Computed values

Task: estimate the HSE06-D3(BJ)//r2SCAN+rVV10 result for the etch step (*Ge)2(*GeH)Ge(OH) + H2O(g) + H2O(g) → (*Ge)2Ge(OH)2 + *GeH2 + H2O(g) (H2O breaking the Ge-Ge dimer bond, with a second H2O as the proton's relay) on Ge(100)-(2×1), with one H on each dimer atom (1.28 nm² cell) (remark: r2SCAN+rVV10 missed its lab check on barriers).
Answer: activation barrier (from the adsorbed state) 1.26 eV, transition-state energy (relative to the separated reactants) 0.36 eV and reverse barrier (from the adsorbed products) 0.85 eV

Task: estimate the DLPNO-CCSD(T)/CBS//B3LYP-D4 plus ωB97M-V/SMD solvation result for the aqueous reaction C6H5F3Si (SMILES F[Si](F)(F)c1ccccc1) + H2O → SiF3(OH) + C6H6 (SMILES c1ccccc1) (undissociated molecules at 1 mol/L in pure water, no explicit solvent) (remark: checked against only a few measurements).
Answer: Gibbs energy of reaction at 25 °C -102.2 kJ/mol